Q: What does transition-state theory on optB88-vdW//r²SCAN+rVV10 give for HfI4 adsorbed on a full inhibitor layer of trimethoxy(propyl)silane (bound by Si(nPr)(OMe)3 → SiC5H13O2* + CH2O* + ½ H2; 2.0 per nm²), less one molecule per cell, on clean tungsten (110) surface (supercell area 1.48 nm², p_gas = 10 Pa) (remark: not checked against measurements; its electronic state is in doubt; the reference layer relaxed to a lower form; with estimated vibrations)?
A: The log10 of the equilibrium fractional coverage by the intact molecule, ignoring reactions (250 °C) is 0.0.

Task: estimate the transition-state theory on optB88-vdW//r²SCAN+rVV10 result for tetrakis(dimethylamido)hafnium adsorbed on a full inhibitor layer of pivalic acid (bound by tBuCOOH + OH* → C5H9O2* + H2O; 2.8 per nm²) on a-SiO2 slab with 4.1 surface OH per nm² (supercell area 1.45 nm², p_gas = 10 Pa) (remark: not checked against measurements; one patch of a glass that a learned potential made; the slab has a lower form; with estimated vibrations).
Answer: log10 of the equilibrium fractional coverage by the intact molecule, ignoring reactions (250 °C) -5.1